First-principles data

compound & case & functional & remark & result \\
\hline
perovskite (CaTiO3)_8 cell with 1 H inserted interstitially and Ga occupying 1 of the Ti positions & lowest-energy config. found, stress σ = 0, s.g. P1 & r2SCAN+rVV10 & not checked against measurements & share of O in the valence band edge 0.93; share of Ti in the conduction band edge 0.96 \\
isolated system of one neutral potassium atom and one neutral platinum atom & lowest-energy spin-unrestricted solution found & scalar-relativistic r2SCAN & - & expectation value of S² (0.3 Å apart) 0.75; expectation value of S² (0.35 Å apart) 0.75; expectation value of S² (0.4 Å apart) 0.75; expectation value of S² (0.45 Å apart) 0.76; expectation value of S² (0.5 Å apart) 0.76; expectation value of S² (0.6 Å apart) 0.75 \\